{"formula": "a-InGaZnO4 (cooling rate 270 K/ps)", "case": "12 O atoms (those within 4 Å of the defect) at an O vacancy (charge 0; the missing O was bonded to 1 Ga and 2 Zn; nearest metals Ga at 1.5 Å, Zn at 1.7 Å, Zn at 1.9 Å, Ga at 2.7 Å and Ga at 2.7 Å)", "xc": "DFT (r2SCAN)", "remark": "not checked against measurements; a learned potential made the glass; includes a lasting rearrangement of the glass", "initial-state ⟨E_B(defect) − E_B(no defect)⟩ for the O 1s level of the same atoms [eV]": 0.13}